{"compound": "α-cristobalite SiO₂(101) surface with 4.9 single silanol groups per nm²", "system": "band of the Si-O stretch of OH bonded to Si (2 modes per cell) at the reacting site after the step Hf-O-H* + InMe3 → Hf-O-InMe2* + CH4 (earlier: HfCl4 binds at O-H and loses Cl as HCl, then H2O replaces the grafted group's Cl with OH, releasing HCl (three times)), 1.6 nm² cell", "method": "rev-vdW-DF2", "remark": "such values missed their lab check in r2SCAN+rVV10; the product may have lower forms", "harmonic wavenumber (intensity-weighted mean) [cm-1]": 920}
{"compound": "β-phase Si₃N₄ (0001) surface with areal densities of 6.0 OH/nm² and 6.0 NH/nm²", "system": "band of the N-H stretch of hydrogen-bonded NH bonded to two Si (one mode per cell) at the reacting site after the step O-H* + Hf(NMe2)4 → O-Hf(NMe2)3* + HNMe2, 1.5 nm² cell", "method": "rev-vdW-DF2", "remark": "such values missed their lab check in r2SCAN+rVV10; the product may have lower forms", "harmonic wavenumber [cm-1]": 3412}